Simulation summary

At the perturbation theory (r²SCAN) level, Sr2SbI in R-3m (temperature: 900, bands: hse06, carriers: electrons, doping: 19) shows a high-frequency dielectric constant used as input to AMSET of 5.8. At the perturbation theory (r²SCAN) level, ZnCdGe2As4 in I-4 shows a high-frequency dielectric constant used as input to AMSET of 14.6. At the perturbation theory (r²SCAN) level, HfRu2Si in Fm-3m (temperature: 600, bands: hse06, carriers: holes, doping: 19) shows a high-frequency dielectric constant used as input to AMSET of 26.5. According to perturbation theory (r²SCAN), AlBa3N3 in P21/c (temperature: 900, bands: hse06, carriers: electrons, doping: 19) has a high-frequency dielectric constant used as input to AMSET of 7.1.